Q: What does rev-vdW-DF2//r²SCAN+rVV10 give for the reaction O(surface) + Br2(g) → 2 Br(surface) + 1/2 O2(g) on Br-substituted a-InGaZnO4 (initially bare, 3.4 O nm⁻² replaced, 2 Br for each) (1.16 nm² supercell) (remark: not checked against measurements; a rebuilt layer, which a real surface needn't reach; one patch of a glass that a learned potential made)?
A: The mean reaction energy (from zero up to this coverage) is -0.99 eV.